Hf1 S6 V1 Zr1 [Cm], non-spin-polarized
functional: DFT (LDA)
computed band gap: 0.00 eV

Pd3 S5 Se1 [R3], under biaxial strain of +1% in the (0001) plane
functional: optB88-vdW
computed band gap: 0.00 eV

Co4 Fe5 Ni1 [P4/m], [100], [001] shear strain component = +4.5%
functional: optPBE-vdW
computed band gap: 0.00 eV

Lu4Co2NiZn [R-3m]
functional: HSE03
computed band gap: 0.00 eV